Calculated properties

[B2GP-PLYP-D3(BJ)//ωB97X-D3(BJ)] reaction Au(PH3)(g) + e⁻ → Au⁻(g) + PH3(g) (remark: not checked against measurements): reaction threshold energy from thermochemistry at 0 K = -1.23 eV
[ωB97M-V//PBE0-D3(BJ)] gas-phase reaction In(NEtMe)3 → In(NHMe)(NEtMe)2 + C2H4 (remark: not checked against measurements): one-step enthalpy of the transition state relative to the reactants at 298 K = 260.4 kJ mol⁻¹, one-step Gibbs energy of the transition state relative to the reactants at 298 K and 1 bar = 261 kJ mol⁻¹, one-step Gibbs energy of the transition state relative to the reactants at 500 K and 1 bar = 262 kJ mol⁻¹, one-step Gibbs energy of the transition state relative to the reactants at 700 K and 1 bar = 263 kJ mol⁻¹
[transition-state theory on ωB97M-V//r²SCAN+rVV10] amorphous Si3N4 with surface densities of 4.3 NH2 and 4.3 NH per nm², reaction N-H* + RuCp2 → N-Ru(C5H5)* + CpH (RuCp2 = bis(cyclopentadienyl)ruthenium) at a full inhibitor layer of acetylacetone (enol) (bound by Hacac + NH2* → C5H7O2* + NH3; 3.4 per nm²), less one molecule per cell,, lateral cell area 1.16 nm², under 10 Pa of gas (remark: not checked against measurements; its edge-sharing tetrahedra may be unusually reactive; one patch of a glass that a learned potential made; the slab has a lower form; with estimated vibrations): log10 of the net rate per site in s⁻¹ at 150 °C, for this reaction in the absence of competing ones = -38.4, log10 of the net rate per site in s⁻¹ at 250 °C, for this reaction in the absence of competing ones = -31.2, log10 of the net rate per site in s⁻¹ at 350 °C, for this reaction in the absence of competing ones = -26.3
[scalar-relativistic MP2] isolated Cl⁰–Ru⁰ atom pair, lowest-energy spin-unrestricted solution found (remark: unlike r2SCAN's): number of unpaired electrons (nα − nβ) at r = 1.3 Å = 1, number of unpaired electrons (nα − nβ) at r = 1.4 Å = 1
[harmonic transition-state theory on r²SCAN+rVV10//rev-vdW-DF2] surface reaction H2O_ads → OH_ads + H_ads on single-crystal Ru(10-11) (remark: the same calculation in rev-vdW-DF2 missed its lab check on barriers): 200 °C forward rate constant, log10(k/s⁻¹) = 6.9, 300 °C forward rate constant, log10(k/s⁻¹) = 7.8, 400 °C forward rate constant, log10(k/s⁻¹) = 8.4, 300 °C reverse rate constant per site at unit coverages, log10(k/s⁻¹) = -0.4, log10 of the reaction probability per gas-surface collision at 300 °C = -0.8
[HSE06] zincblende Ge0.5Si0.5, niobium-on-germanium substitution (Nb_Ge), ordered configuration, -1 charge state, 2 unpaired spins (remark: from a small supercell, whose images affect the defect strongly): direction-independent on-site spring constant k of niobium = 14.1 eV/Å²
[HSE06-D3(BJ)//r²SCAN+rVV10] ZrO2(-111) (monoclinic, fluorinated surface, 18.0 F/nm²), reaction ZrCl* + 3 F* → Zr vacancy + ZrF3Cl(g) at a top Zr atom (originally bonded to already come out onto the surface, 6.4 Å from its site, and has 6 F), 1.33 nm² cell of a rebuilt version of the surface (remark: not checked against measurements; the surface has many rebuilt forms, and lower ones may exist; the surface is metastable, as it has a lower form): desorption energy of the etching product = 2.46 eV
[r²SCAN+rVV10] hydrogenated amorphous silicon carbonitride (SiCN:H) with 21% H (modelled as Si46N32C26H28), one Kr atom, at one cell's lowest site, centred 2.54 Å from the nearest atom of the undisturbed glass, closest contact Kr to H 2.60 Å, at rest (remark: the glass is a bond-switching model): highest harmonic frequency from the guest-only partial Hessian = 70 cm⁻¹, 2nd highest guest harmonic frequency in the frozen-host approximation = 50 cm⁻¹, guest harm. vib. freq. (3rd highest, glass fixed) = 30 cm⁻¹
[LAK on r²SCAN geometries] reduced-density amorphous InGaZnO4 (ρ = 5.53 g cm⁻³), O atom (bonded to 2 Ga and 1 Zn at 1.82 to 1.97 Å), pristine structure from quench run 7 (remark: such values missed their lab check; a learned potential made the glass): ¹⁷O quadrupolar coupling constant C_Q = 5.55 MHz
[ωB97M-V//ωB97X-D3(BJ)] gas-phase dissociation InMe3(OH2)⁺ → InMe3 + H2O⁺ (remark: not checked against measurements): dissociation energy D_0 = 5.33 eV
[ωB97X-D3(BJ)] gaseous WO(NH2)2⁻, doublet, anion of: diamidooxotungsten: distance between W and O = 1.721 Å, W(center)–N(ligand) distance = 2.012 Å, N–W–N angle = 121 deg, narrowest N–W–O angle = 119 deg, max. bond angle N-W-O = 120 deg
[r²SCAN on r²SCAN+rVV10 geometries] HfAl2O5 in non-crystalline form, reaction Al-O + NH3 → Al-NH2 + H-O of one molecule with one Al-O bond, at one 1.83 Å bond picked for a low transition state and for a low product, with the attacked Al bonded to 4 O, and the leaving O to 2 Al and 1 Hf at angles of 109° and 132° to the bond (remark: barely checked against measurements; a learned potential made the glass; other bonds change too; probably about 0.2 eV too low, to judge by coupled cluster on molecules; the search is unsure in glasses with a metal): transition-state energy relative to the gas-phase molecule and pristine glass = 1.56 eV
[r²SCAN] strontium titanium trioxide (space group #221), cubic perovskite structure, in tension along [110], other stresses relaxed (remark: in r2SCAN the structure is unstable, or nearly so, even before it's strained; run without spin, though a magnetic state lies lower at the highest stress): lateral strain normal to both the tensile axis and [001] at 15% elongation = -1.9 %, lateral strain normal to both the tensile axis and [001] at 17.5% elongation = -2.0 %, lateral strain normal to both the tensile axis and [001] at 20% elongation = -2.0 %, lateral strain normal to both the tensile axis and [001] at 22.5% elongation = -1.9 %, lateral strain normal to both the tensile axis and [001] at 25% elongation = -1.8 %, lateral strain normal to both the tensile axis and [001] at 27.5% elongation = -1.7 %
[HSE06 ΔSCF on r²SCAN geometries] amorphous In-Zn oxide (In:Zn = 1:5), Zn atom (neighbours O at 2.03, 2.06, 2.14 and 2.16 Å; H at 1.64 Å; nearest metal Zn at 2.62 Å; 1.64 Å from the defect) at interstitial H (charge -1; as H on metal; nearest metals Zn at 1.6 Å, Zn at 1.7 Å, Zn at 2.7 Å, Zn at 2.7 Å and Zn at 2.8 Å) (remark: not checked against measurements; a learned potential made the glass; usually not the lowest form at this charge; without the cell's charged background, about 0.2 eV higher per unit of positive charge): XPS chemical shift ΔEb of the Zn 2p level relative to its mean in the defect-free film = 0.18 eV
[PBEsol] polar orthorhombic (Pca21) ZrO2 with Y on 6.25% of the cation sites, compensating vacancies on 1.56% of the O sites and uncompensated vacancies on 1.56% of the O sites, stress-free, one quasi-random Zr30Y2O62 cell, uniform polarization reversal with oxygen crossing the cation planes, through Pbcm (remark: the same calculation in r2SCAN+rVV10 missed its lab check; real films switch at far lower fields): homogeneous-switching coercive field from the path's steepest slope, forward = 15.1 MV/cm, backward intrinsic coercive field (maximum-slope estimate from the switching path) = 13.9 MV/cm
[a collision-limit estimate on ωB97M(2)//PBE0-D3(BJ) with Lindemann falloff] the gas-phase reaction Al(CH3CH(CH2)CH3)2(acac) → Al(CH3CH(CH2)CH3)(CH3CHCH2)(acac) + CH3, acac: acetylacetonate (remark: not checked against measurements): log10 of the upper-bound first-order rate constant (s⁻¹) at 300 °C under 100 Pa of N2 = -12.1
[rev-vdW-DF2] the reaction Ir(acac)(CO)2* → Ir(CO)2* + acac* on Ir(111) precovered with 1.2 acac per nm², 1.61 nm² cell, acac: acetylacetonate (remark: the saddle has no imaginary mode on a rigid slab; DFT didn't follow the whole path): d(Ir–O) at the transition state for the bond being cleaved = 2.42 Å, net QTAIM charge on the adsorbate in the transition state = -0.51 e, ZPVE correction to the forward barrier height = -0.04 eV
[r²SCAN+rVV10 with spin–orbit coupling] Ge substitutional at the S site of freestanding single-layer 1T-HfS2 (remark: such values missed their lab check): (0/-) level relative to the valence band maximum = 1.40 eV, (0/-) level's depth below the conduction band minimum = 0.16 eV, (0/-1) charge transition level relative to the vacuum level = -5.24 eV, (-/2-) level relative to the valence band maximum = 1.75 eV, (-/2-) level's depth below the conduction band minimum = -0.19 eV, (-1/-2) charge transition level relative to the vacuum level = -4.89 eV
[unimolecular rate theory on PBE0-D3(BJ)] gaseous Ti(N(CH3)2)4, N2 bath gas at 100 Pa, reactant at 10 Pa (remark: the same calculation in ωB97M-V missed its lab check on main-group rates): log10 of the summed rate of all one-step unimolecular decomposition pathways in s⁻¹ at 100 °C = -9.5, log10 of the summed rate of all one-step unimolecular decomposition pathways in s⁻¹ at 200 °C = -3.4, log10 of the summed rate of all one-step unimolecular decomposition pathways in s⁻¹ at 300 °C = 0.4, log10 of the summed rate of all one-step unimolecular decomposition pathways in s⁻¹ at 400 °C = 2.3, temperature for a total one-step unimolecular decomposition rate of 0.01 s⁻¹ = 230 °C
[transition-state theory on CCSD(T)//ωB97M-V] gas-phase reaction SnH2 → Sn + H2 (remark: not checked against measurements; the products need a change of spin): common logarithm of the unimolecular rate coefficient in the high-pressure limit (s⁻¹), 200 °C = -1.4, common logarithm of the unimolecular rate coefficient in the high-pressure limit (s⁻¹), 300 °C = 1.1, common logarithm of the unimolecular rate coefficient in the high-pressure limit (s⁻¹), 400 °C = 2.9
[HSE06 on r²SCAN geometries (VASP)] germanium (space group #227), Ga_Ge at the (111) intrinsic stacking fault, charge state -1, relative to its bulk site (remark: not checked against measurements): segregation energy in a hexagonally stacked layer 0.4 Å from the fault centre = 0.016 eV, segregation energy in a hexagonally stacked layer 2.9 Å from the fault centre = 0.003 eV
[PBE0-D3(BJ)] the gas-phase reaction BF3(PMe3) → BF3 + PMe3 (remark: this method missed its lab check): bond strength as the dissociation enthalpy at T = 298 K = 75.1 kJ mol⁻¹, entropy of reaction at 298 K and 1 bar = 153 J/(mol K)
[harmonic transition-state theory on rev-vdW-DF2] the reaction CH2CCHC(CH2)OH* → CH2CCHC(CH2)O* + H* on Sc/Si-terminated ScSi(010) (axes c < a < b) (remark: this method missed its lab check on barriers): 200 °C forward rate constant, log10(k/s⁻¹) = 9.9, 300 °C forward rate constant, log10(k/s⁻¹) = 10.5, 400 °C forward rate constant, log10(k/s⁻¹) = 10.8, 300 °C reverse rate constant per site at unit coverages, log10(k/s⁻¹) = -0.6, log10 of the reaction probability per gas-surface collision at 300 °C = 0.0
[HSE06] polar o-HfO2 with 6.25% of the cations replaced by Eu and 1.56% of the O sites left vacant as compensation, fully relaxed, single Hf30Eu2O63 SQS (remark: not checked against measurements): a-axis lattice constant = 5.268 Å, b = 5.055 Å, c-axis lattice constant = 5.096 Å